| Formula | Space group | System | Theory | Remark | Result |
|---|---|---|---|---|---|
| C10H8N14Zn | P-1, triclinic | - | r²SCAN+rVV10 | - | elastic constant (C24) -1.3 GPa; elastic constant (C25) 1.6 GPa; elastic constant (C26) -3.8 GPa; elastic constant (C34) -0.9 GPa; elastic constant (C35) 2.1 GPa; elastic constant (C36) -0.8 GPa |
| SrAg2Ga2 | I4/mmm, tetragonal | - | r²SCAN | - | formation energy -0.27 eV/atom |
| BaRhZn4 | Pmma, orthorhombic | - | r²SCAN | - | mean Bader basin volume (Ba) 28.7 Å³; mean Bader basin volume (Rh) 21.1 Å³; mean Bader basin volume (Zn) 18.4 Å³ |
| Ca2AgGa | Amm2, orthorhombic | - | r²SCAN | - | states at the Fermi level per eV per atom of its element (Ca 3d) 0.64; states at the Fermi level per eV per atom of its element (Ag 4d) 0.055; states at the Fermi level per eV per atom of its element (Ga 4s) 0.026; states at the Fermi level per eV per atom of its element (Ga 4p) 1.20 |
| half-Heusler ScNiBi | F-43m | - | r²SCAN shifted to the HSE06 gap | - | direct absorption at 589 nm 43 per μm; efficiency of an ideal solar cell 0.5 μm thick by direct absorption 1.4 % |
| C6H18O6P3RuS6 | C2/c | - | r²SCAN+rVV10 | - | energy above hull 155 meV/atom; cohesive energy 4.06 eV/atom; density 2.00 g/cm³ |
| CrPt5Sb | P4/mmm, tetragonal | - | r²SCAN | - | colour CIELAB (L*) 84; colour CIELAB (a*) -1; colour CIELAB (b*) 0.00; colour CIELAB (C*) 1 |
| C15H11ClN2O3 | P-1, triclinic | - | r²SCAN+rVV10 shifted to the HSE06 gap | - | refractive index at long wavelengths 1.73; electronic permittivity 2.99; refractive index at 589 nm 1.77; birefringence at long wavelengths 0.286; birefringence at 589 nm 0.325; Abbe number 26 |
| LaNiSb | P63mc | - | r²SCAN | - | resistivity times mean free path along worst axis 88.5 ×10⁻¹⁶ Ω m² |
| K4Tl3Br8 | C2/m, monoclinic | - | HSE | - | computed band gap 0.00 eV |
| YMg2Pd4In | R-3m, rhombohedral | - | r²SCAN | metallic, and in good metals electrons carry most of the heat | bulk over shear modulus 3.70; longitudinal sound speed 4.28 km/s; transverse sound speed 1.91 km/s; mean sound speed 2.15 km/s; Debye temperature 246 K; minimum lattice thermal conductivity 0.66 W/(m K) |
| KAg3ZrS4 | P-43m, cubic | - | r²SCAN+rVV10 | - | electrons per atom (filled shells, K 3p) 6.0; band centre from the valence band top (filled shells, K 3p) -13.27 eV; electrons per atom (filled shells, Ag 4d) 9.8; band centre from the valence band top (filled shells, Ag 4d) -3.26 eV; electrons per atom (filled shells, Zr 4d) 2.9; electrons per atom (filled shells, S 3p) 4.8 |
| Au4Sb | I4/m, tetragonal | 121Sb Mössbauer parameters | r²SCAN | - | isomer shift against InSb (Sb) -4.11 mm/s; quadrupole coupling (Sb) 0.14 mm/s; field gradient Vzz (Sb) -0.33 ×10²¹ V/m²; field gradient's asymmetry (Sb) 0.00 |
| La3Ag11 | Immm | - | r²SCAN | - | mean Bader charge (La) 1.56 e; mean Bader charge (Ag) -0.43 e |
| ScHfZnGa | P4mm, tetragonal | - | r²SCAN | - | interband ε2 (3 eV) 14; interband ε2 (5 eV) 6.2 |
| C3H9Cl3GaSb | Pnma, orthorhombic | - | r²SCAN+rVV10 | - | energy above hull 50 meV/atom; cohesive energy 3.61 eV/atom; density 2.39 g/cm³; formation energy with spin-orbit coupling -0.441 eV/atom |